BAs (space group F-43m), Ge on As's site at the B core of the 90° Shockley partial, Burgers vector 1/6⟨112⟩, line along ⟨110⟩, glide plane (111), core structure: glide set, with the double-period reconstruction, one defect per 13.5 Å of line / r²SCAN (remark: this method missed its lab check in Si; only the best place tried, as it's hardly bound or is repelled; the clean dislocation would itself be charged; includes the potential of a charged line, which depends on the cell) / Eb to the dislocation (q = -1, Eb > 0 attractive) -0.10 eV
Ru (elemental ruthenium) (space group No. 194), cleavage fracture on a (0001) plane decorated with Mo_Ru substitutional defects, 3.95 Mo atoms/nm² (1 per 4 primitive surface cells), charge-neutral supercell, cleaved between atomic layers 2.13 Å apart / PBEsol on rescaled r2SCAN geometries (remark: not checked against measurements) / relaxed work of separation W_sep (both surfaces combined) 6.14 J m⁻²
reaction Rh(acac)(cod)* → Rh(acac)* + cod* on Rh(211) precovered with 11.2 B per nm², 1.78 nm² cell, acac: acetylacetonate, cod: 1,5-cyclooctadiene / harmonic transition-state theory on rev-vdW-DF2 (remark: this method missed its lab check on clean surfaces' barriers; the surface itself rearranges; the barrier may be far too high, as the path may not begin at the reactant's lowest pose; DFT didn't follow the whole path; may be too fast, as any rise to the separated fragments isn't counted) / log10(kf/s⁻¹) at 200 °C 6.6 / log10(kf/s⁻¹) at 300 °C 7.8 / log10(kf/s⁻¹) at 400 °C 8.6
intermediate in the aqueous cleavage of the In-As bond of In(OH)2(H2O)-AsH2 (a cluster model of InAs) by water, 4 further explicit waters, in pure water, hydrolysis; at this point: with the bond whole and no new group other than water on the metal / B3LYP-D4/C-PCM / In(central)–As(leaving) bond length 2.813 Å
otherwise H-covered Si(110), band of the antisymmetric deformation of CH3 bonded to Si (2 modes per cell) at the reacting site before the step SiH2CH3* → SiH* + CH4(g) (at two bonded surface atoms (Si-SiH2CH3 and Si-H)), 1.3 nm² cell / r2SCAN+rVV10 (remark: not checked against measurements) / IR band intensity per simulation cell (electric field along the surface normal) 0.8 km/mol
reaction Al(N(CH3)2)3* → Al(N(CH3)2)2* + N(CH3)2* on Al-terminated RuAl(100) precovered with 1.9 dmbd per nm², 1.61 nm² cell, dmbd: 2,3-dimethylbutadiene / harmonic transition-state theory on RPBE//rev-vdW-DF2 (remark: the layer rearranges into a higher form than its reference, and a lower one may exist; may be too fast, as any rise to the separated fragments isn't counted) / log10 of the reactive sticking coefficient at 300 °C, neglecting site blocking by the layer -41.0
clean Ir(111) single-crystal surface, ordered monolayer of the phosphonic acid C18H39O3P (R-PO(OH)2 → RPO3* + H2, R = octadecyl), molecular coverage 5.24 nm⁻², 1 per periodic cell / rev-vdW-DF2 (remark: this kind of calculation missed its lab check) / height of the monolayer's topmost atom above that of the uncoated surface, excluding hydrogen atoms 24.8 Å
amorphous InGaZnO_x (In/Ga/Zn molar ratio 3/1/1), In atom (bonded to 5 O; 3.22 Å from the defect) at an O vacancy with one H 3.6 Å away (charge -1; as H on metal; the missing O was bonded to 2 In and 1 Zn; the metals nearest to the vacant site are In at 1.6 Å, In at 2.1 Å, In at 2.2 Å, Zn at 2.6 Å and Zn at 3.1 Å) / r²SCAN (remark: not checked against measurements; a learned potential made the glass; it may ionize in a larger cell; metals trap two of the electrons, and in HSE06 such forms are almost never as stable as charge +1; without the cell's charged background, about 0.2 eV higher per unit of positive charge; with the core hole its sign may differ) / ΔEB(In 1s, initial state) with respect to the pristine-film In average 0.31 eV / initial-state In 1s core-level binding energy shift relative to the same atom in the defect-free structure -0.15 eV
transition state for O diffusion into Sc-terminated ScSi(010), axes c < a < b, the most weakly bound atom of an adsorbed layer of 10.3 O atoms/nm² (6 per cell), with the others left on the surface, between its most stable site on the surface and that up to 2.15 Å deep / rev-vdW-DF2 (remark: rough, as the saddle is mainly a motion of other atoms; the saddle leads to a state with another adatom moved) / ν⊥(O) (lower of two modes perpendicular to the path, fixed host) 442 cm-1 / frozen-host vibration frequency of the oxygen atom for the harder of its two modes transverse to the path 567 cm-1
MoC (molybdenum monocarbide) (space group No. 187), Os at an interstitial site / r²SCAN (remark: not checked against measurements; it pushes an atom of Mo off its site) / solution energy of Os relative to bulk Os 9.70 eV
amorphous InGaZnO_x (In/Ga/Zn molar ratio 5/1/3), Zn atom (neighbours O at 1.93, 1.96, 2.02 and 2.07 Å; nearest metal Zn at 3.00 Å; 3.52 Å from the defect) at interstitial H (charge +1; as a hydroxyl; nearest metals Zn at 2.4 Å, Ga at 2.4 Å, In at 2.4 Å, In at 2.5 Å and Zn at 2.6 Å) / r²SCAN (remark: not checked against measurements; a learned potential made the glass; without the cell's charged background, about 0.2 eV higher per unit of positive charge; with the core hole its sign may differ) / ΔEB(Zn 1s, initial state) with respect to the pristine-film Zn average 0.20 eV / initial-state Zn 1s core-level binding energy shift relative to the same atom in the defect-free structure 0.41 eV
clean Al(111) single-crystal surface, ordered monolayer of the phosphonic acid C12H24F3O3P (R-PO(OH)2 → RPO3H* + ½ H2, R = 12,12,12-trifluorododecyl) / BEEF-vdW on rev-vdW-DF2 geometries (remark: this kind of calculation missed its lab check) / optimal packing density among 3.63, 4.15 and 4.84 (lowest energy per molecule) 3.63 molecules/nm²
cubic yttrium(III) oxide (space group No. 206), Si substituting for Y next to Al substituting for Y, charge +1, C1 symmetry, local vibrational mode: the 3rd highest of 5, mainly a stretch of O-Si / PBEsol at r2SCAN's lattice (remark: its lab check passed, but had no case like this) / ν_harm 736 cm-1
W on a Ni site at the Σ5 (310)[001] symmetric tilt grain boundary of CaF2-type NiSi2, solute coverage of one atom per 0.92 nm² / RPBE (remark: not checked against measurements; the solute relaxes over 1 Å off that site) / segregation energy at the most stable site, relative to a substitutional site in bulk NiSi2 (negative = favorable segregation) -0.82 eV
BN (boron nitride) (space group No. 186), WZ, [2-1-10] tension, other σij = 0 / PBEsol / true stress at 15% tensile strain 85.0 GPa
the gas-phase abstraction B(CH3)3 + O → B(CH2)(CH3)2 + OH / ωB97M-V//ωB97X-D3(BJ) / Eckart tunneling coefficient of the highest-lying transition state at 100 °C 2.8 / Eckart tunneling coefficient of the highest-lying transition state at 200 °C 1.9 / Eckart tunneling coefficient of the highest-lying transition state at 300 °C 1.6 / Eckart tunneling coefficient of the highest-lying transition state at 400 °C 1.4